DFT results

Task: estimate the DFT (r2SCAN) result for HfZr2Pd4As4 (space group Pm) (+2.25% uniaxial strain along [001], other dimensions held) (remark: doubtful: the average over energy may be far from the value at the Fermi level itself, and can even change the other way).
Answer: density of states within about 0.4 eV of the Fermi level 0.210 states/eV per atom

Task: estimate the r2SCAN+rVV10 result for NiCoRu2Sr4Si4 (space group Aem2).
Answer: density of states within about 0.4 eV of the Fermi level 0.602 states/eV per atom and energy relative to the I-42m order 9.984 meV/atom

Q: What does DFT (r2SCAN) give for CuAg2AsSe4 (space group Fmm2)?
A: The density of states within about 0.4 eV of the Fermi level is 0.385 states/eV per atom.

Task: estimate the DFT (r2SCAN) result for MnMoV3Ti3 (space group R-3).
Answer: density of states within about 0.4 eV of the Fermi level 1.072 states/eV per atom